Calculated properties

At the PBEsol on r²SCAN geometries level, Os diffusing by the vacancy mechanism in WC (tungsten carbide) in P-6m2 (replacing tungsten, with a tungsten-site vacancy as its partner) (remark: not checked against measurements; activation energies built on it missed their lab check) shows a migration energy along [001] of 4.36 eV, an upper bound on the migration barrier for three-dimensional diffusion of 4.84 eV and a peak energy of the highest impurity–vacancy exchange step, measured from the most strongly bound impurity–vacancy pair of 3.13 eV.

At the PBEsol on r²SCAN geometries level, the Y_Ni defect in NiAl (nickel monoaluminide) in Pm-3m (remark: not checked against measurements; may not be converged with the cell's size) shows a defect formation energy of dissolved Y, chemical potentials fixed by bulk Y and bulk Ni of 3.76 eV.

At the r²SCAN+rVV10 level, a Pca2_1 Hf0.5Zr0.5O2(111) ferroelectric capacitor with Ir(111) electrodes under short-circuit boundary conditions (6 cation planes thick, ordered alloy, fcc Ir strained to fit the film, abrupt single-domain model, polarization counted from cubic fluorite, polarized from bottom to top, with one O vacancy in the outermost layer at the top interface, one per 45 Å², neutral cell, planes counted from the interface that the polarization points away from) (remark: not checked against measurements) shows a cation–anion polar displacement along the film normal in cation plane 1 of 0.13 angstrom, a cation–anion polar displacement along the film normal in cation plane 2 of 0.18 angstrom, a cation–anion polar displacement along the film normal in cation plane 3 of 0.18 angstrom, a cation–anion polar displacement along the film normal in cation plane 4 of 0.17 angstrom, a cation–anion polar displacement along the film normal in cation plane 5 of 0.18 angstrom and a cation–anion polar displacement along the film normal in cation plane 6 of 0.27 angstrom.

At the DFT (r2SCAN) level, the Ga_Ta defect in Aurivillius-phase SBT in Cmc2_1 (remark: this charge state isn't settled) shows a closest gallium–oxygen distance, charge state +2 of 1.87 angstrom, a magnitude of the Ga displacement from its lattice site for defect charge +2 of 0.34 angstrom, a closest gallium–oxygen distance, charge state +1 of 1.86 angstrom and a magnitude of the Ga displacement from its lattice site for defect charge +1 of 0.38 angstrom.

According to LC-ωPBE-D3(BJ)/SMD//B3LYP-D4, Ga–N bond cleavage in Ga(OH)F(H2O)-NHGa(OH)2(H2O) (a cluster model of GaN) by F⁻ in aqueous solution (3 added explicit waters, c(etchant) = 1 mol/L, via initial addition of the new group to the metal) (remark: this method missed its lab check; includes the metal's uptake of water; the metal may hold too few waters; forms with a further bridge, which can be much lower, were left out) has a free energy of the pre-reaction complex with respect to the isolated reactants at 25 °C of 14.3 kJ mol⁻¹, a ΔG‡(TS1) vs. separated reactants (Ga–F formation, 25 °C) of 30.1 kJ mol⁻¹, an intermediate free energy referenced to the free reactants (bond not yet broken, entering group other than water bonded to the metal, 25 °C) of 1.7 kJ mol⁻¹, a ΔG(isolated reactants → transition state 2) for cleavage of the Ga–N bond at 25 °C of 56.4 kJ mol⁻¹ and a ΔG(separated reactants → product complex) at 25 °C of -17.1 kJ mol⁻¹.

At the harmonic transition-state theory on r²SCAN+rVV10//rev-vdW-DF2 level, the bond-breaking step that turns adsorbed CH3CH into adsorbed CH2CH plus hydrogen adatom on Al/Ru-terminated RuAl(110) (remark: the same calculation in rev-vdW-DF2 missed its lab check on barriers; the slab's lower magnetic state isn't used) shows a base-10 logarithm of the forward reaction rate constant in s⁻¹ at 200 °C of 12.3, a base-10 logarithm of the forward reaction rate constant in s⁻¹ at 300 °C of 12.5, a base-10 logarithm of the forward reaction rate constant in s⁻¹ at 400 °C of 12.6 and a log10 of the backward rate constant in site⁻¹ s⁻¹ at 300 °C and unit coverages of 8.3.

At the r²SCAN on HSE06 geometries level, S_O-Cu_i in baddeleyite-type hafnia (charge +2, spin 1/2, on the O site with 3 Hf at a mean 2.08 Å, about C1 symmetry, nucleus: Hf with 7 O at 2.06 to 2.21 Å and 1 Cu at 2.61 Å, 2.61 Å from the atom with the most spin) (remark: hardly checked against measurements for such a metal; the isotropic part lacks core polarization) shows a ¹⁷⁷Hf Fermi contact hyperfine interaction of -4.84 MHz and an axial part (A∥ − A_iso)/2 of the ¹⁷⁷Hf hyperfine tensor of -0.24 MHz.

According to DFT (r2SCAN), a Zn atom (bonded to 5 O; 3.48 Å from the defect) at an O vacancy (charge 0; the missing O was bonded to 1 In, 1 Ga and 1 Zn; nearest metals Ga at 1.7 Å, Zn at 1.9 Å, In at 2.4 Å, Zn at 3.0 Å and Zn at 3.5 Å) in amorphous mixed oxide of indium, gallium and zinc in the atomic proportions 4:2:3 (remark: such values missed their lab check; a learned potential made the glass; the sign means little, as η is near 1) has a ⁶⁷Zn NQCC (C_Q) of -7.0 MHz and an EFG tensor asymmetry of 0.97.

At the LAK on r²SCAN geometries level, an In atom (neighbours O at 2.07, 2.14, 2.14, 2.17, 2.23 and 2.57 Å; nearest metal Ga at 2.94 Å; 5.16 Å from the defect) at an O vacancy holding one H (charge 0; as H on metal; the missing O was bonded to 1 In, 1 Ga and 1 Zn; nearest metals Ga at 1.8 Å, Zn at 2.2 Å, In at 2.5 Å, Zn at 3.2 Å and Ga at 3.2 Å) in amorphous mixed oxide of indium, gallium and zinc in the atomic proportions 1:2:1 (remark: a learned potential made the glass; this form is never the stable one in HSE06) shows a spin-up minus spin-down s-electron count in the atomic PAW sphere of 0.003 electrons, a l = 1 projected spin population in the atom's PAW augmentation sphere of 0.002 electrons and a d-orbital spin population in the atom's PAW sphere of 0.000 electrons.

According to r²SCAN+rVV10//rev-vdW-DF2, the reaction CCHCHCHCC* → CCHCHCHC* + C* on Pt(111) (remark: not checked against measurements) has a Δ_rE for separately adsorbed species of -0.63 eV.

At the ωB97M-V/C-PCM//B3LYP-D4 level, the aqueous cleavage of the Si-N bond of SiF3-N(SiH3)2 (a cluster model of silicon nitride) by HF (4 further explicit waters, etchant at 1 mol/L, associative path) (remark: this method missed its lab check; the change with temperature is unreliable; rough, as its top isn't a saddle; ωB97M-V's Si-N barriers are far below those from measured etch rates) shows a log10(k_Eyring/s⁻¹) per bond at 80 °C with 1 mol/L etchant of 5.0.

At the B2GP-PLYP-D3(BJ)//ωB97X-D3(BJ) level, the gas-phase dissociative electron attachment e⁻ + Pt(OH)(acac) → Pt(acac) + OH⁻ (acac: acetylacetonato) (remark: not checked against measurements) shows a 0 K thermochemical limit for the reaction of 1.87 eV.

At the PBEsol on r²SCAN+rVV10 geometries level, a free-standing (100) film of 6 cation layers cut from antipolar orthorhombic (Pbca) ZrO2 (indexed on a 10.1 × 5.3 × 5.1 Å cell, with 1 × (O replaced by 2 Cl) on each face per 27 Å² cell) (remark: not checked against measurements; the bare film is only metastable) shows a reaction energy ΔE_r of the pristine film with HCl, releasing H2O, per O replaced by 2 Cl (negative if favourable) of -1.392 eV.

At the DFT (r2SCAN) level, Mo diffusion along the coincidence interface of Ir(111) with Ti-terminated TiN(111) (matched at 16:13 surface cells, rotated by 13.9°, TiN strained by 0.8% and 0.8%) (remark: this method missed its lab check; an idealized interface) shows an excess energy of Mo on a substitutional site over the most favorable Mo configuration there of 0.00 eV.

According to rev-vdW-DF2//r²SCAN+rVV10, the reaction O-H* + In(NMe2)3 → O-In(NMe2)2* + HNMe2 (first ligand exchange) on OH-terminated β-Ga2O3(010) with 5.8 terminal OH/nm² plus 5.8 bridging OH/nm² (lateral cell area of 1.37 nm²) (remark: r2SCAN+rVV10 missed its lab check on barriers; a barrierless path may exist; a more strongly bound state lies off this path; the path ends above the lowest product, and the step's own rise may be far lower) has an overall reaction barrier, maximum energy rise from any state to a subsequent state, including product desorption of 0.40 eV.

At the DFT (r2SCAN) level, the Mo-terminated A15 Mo3Si(001) / 7 F atoms per nm² / Mo2Si-terminated A15 Mo3Si(001) junction (bottom-to-top order, close-packed directions parallel) (remark: an idealized interface; a lower structure may exist) shows a net areal charge of the F from Bader (QTAIM) partitioning of -5.3 e/nm².

According to ωB97M-V//ωB97X-D3(BJ), the reactant complex of the gas-phase abstraction Ni(tmeda)Cl2 + F → Ni(CH3N(CH2)CH2CH2N(CH3)CH3)Cl2 + HF (doublet; tmeda: tetramethylethylenediamine) (remark: not checked against measurements; spin-contaminated) has a ΔH_298 with respect to the isolated reactants of -183.3 kJ mol⁻¹.

At the DFT (r2SCAN) level, an O vacancy near the o-Hf0.5Zr0.5O2(100)/a-Al2O3 interface (depth 2.8 Å into o-Hf0.5Zr0.5O2 measured from interface 2, 2 Hf + 2 Zr coordination) (remark: one site in one model; one charge is only metastable; the same calculation in HSE06 missed its lab check) shows an E(-1/-2) − E_v, orthorhombic Hf0.5Zr0.5O2 of 4.62 eV.

At the rev-vdW-DF2 level, cyclo[C(C)CHCHCHCH] in the adsorbed state on the (210) facet of HfSi terminated by silicon (Miller indices for b < c < a) shows a d_min(C–Si), adsorbate C to surface Si of 1.89 angstrom, a d_min(C–Hf), adsorbate C to surface Hf of 2.17 angstrom and a d_max(C-C) within the adsorbate of 1.46 angstrom.

According to rev-vdW-DF2, an ordered monolayer of the thiol C4H10S (R-SH → RS* + H*, R = butyl, H* on a surface anion) on adsorbate-free rutile-type GeO2(110) (4.2 molecules/nm², 3 per cell) (remark: this kind of calculation missed its lab check; sensitive to the slab's thickness; not every molecule is bonded to the surface; protons moved, so the layer isn't quite the equation's product) has a monolayer thickness (top atom of the uncoated surface to top atom of the molecules, excluding H) of 5.7 angstrom.

At the r²SCAN+rVV10//rev-vdW-DF2 level, the reaction BF3* → BF2* + F* on Rh(100) (remark: the same calculation in rev-vdW-DF2 missed its lab check) shows a barrier height from the adsorbed reactant to the transition state of 0.57 eV and an E_TS − E(gas-phase reactant) of 0.25 eV.

At the hybrid DFT (HSE06) level, P replacing C complexed with vanadium replacing Si in 4H-silicon carbide (4H polytype, charge 0, spin 1, on the quasi-cubic site of C and the quasi-cubic site of Si, about C3v symmetry, nucleus: P with 3 Si at 2.15 to 2.16 Å and 1 V at 2.28 Å, part of the defect, 2.28 Å from the atom with the most spin) (remark: the isotropic part lacks core polarization) shows a ³¹P Fermi contact hyperfine constant of -73.6 MHz and an anisotropic part of the ³¹P hyperfine tensor, (A∥ − a_iso)/2 of -0.54 MHz.

At the DFT (r2SCAN) level, an O atom (bonded to 2 Ga and 1 Zn; 3.03 Å from the defect) at an O vacancy with one H 2.3 Å away (charge -1; as H on metal; the missing O was bonded to 2 In and 1 Ga; the metals nearest to the vacant site are Ga at 1.4 Å, In at 1.8 Å, In at 2.2 Å, Ga at 3.3 Å and Zn at 3.5 Å) in a-InGaZnO4 (cooling rate 3 K/ps) (remark: not checked against measurements; a learned potential made the glass; metals trap two of the electrons, and in HSE06 such forms are almost never as stable as charge +1; without the cell's charged background, about 0.2 eV higher per unit of positive charge; with the core hole its sign may differ) shows a ΔE_B(O 1s, initial state) with respect to the pristine-film O average of 0.22 eV and an initial-state O 1s core-level binding energy shift relative to the same atom in the defect-free structure of 0.05 eV.

According to HSE06-D3(BJ)//r²SCAN+rVV10 with a CCSD(T) cluster correction, the etch step (*N)2(*NH)Si(SH) + HCl(g) → (*N)2(*NH)SiCl + H2S(g) (HCl replacing SH) on β-Si3N4(0001) with 6.0 NH2 and 6.0 NH per nm² (1.50 nm² cell) (remark: not checked against measurements) has a reaction energy from separated reactants to separated products of -0.33 eV, an energy of the adsorbed products relative to the separated reactants of -0.63 eV and an E_des of the gaseous product of 0.30 eV.